Computed values

When BiIn7As8S32 (No. 82) is calculated with HSEsol, the formation enthalpy is -0.25 eV atom⁻¹.
When Ba3Ta2S7 (No. 139) is calculated with r2SCAN+rVV10, the average volume per atom is 24.4 Å³ per atom.
When Rb2AgVS4 (No. 70) is calculated with r2SCAN+rVV10, the net magnetization is 0.00 Bohr magnetons per atom.
When the (011) surface of MnAsS3 (No. 12) is calculated with r2SCAN+rVV10 (remark: perhaps lowered by a distortion), the surface energy per unit area is 0.37 J/m².